Task: estimate the HSE06+D3(BJ) result for Hf2Zr2Se7Te [Pm].
Answer: calculated band gap 0.42 eV

Task: estimate the r2SCAN meta-GGA result for intermetallic Mg2Co2Pb [P4/mbm] (remark: doubtful; without LO-TO splitting).
Answer: top zone-centre optical mode 283 cm-1

Q: What does r2SCAN meta-GGA give for La4Y4SnGe3C2 [Amm2]?
A: The formation energy per atom is -0.89 eV/atom.

Task: estimate the PET-OMat-S (machine-learned potential) result for intermetallic WPt2Cd [P4/mmm].
Answer: mean atomic volume 16.6 A^3/atom

Q: What does PET-OMat-S (machine-learned potential) give for Sc5Pt4Si [P4/mmm] (remark: without LO-TO splitting)?
A: The top zone-centre optical mode is 272 cm-1.

Task: estimate the HSE06 hybrid DFT result for CuZn2P2O8 [P-1].
Answer: mean atomic volume 11.3 A^3/atom

Q: What does r2SCAN meta-GGA give for intermetallic Ba2AgCd4Al3 [P-4m2]?
A: The formation energy per atom is -0.24 eV/atom.

Q: What does DFT-LDA give for CH4N2O [Pnma] (at 4 GPa)?
A: The mean atomic volume is 6.4 A^3/atom.